{"compound": "RaAg₂Au₄", "space_group": "C2/c", "method": "r²SCAN", "formation enthalpy [eV per atom]": -0.3}
{"compound": "V4MoS4", "space_group": "I4/m", "method": "r²SCAN", "formation enthalpy [eV per atom]": -0.9}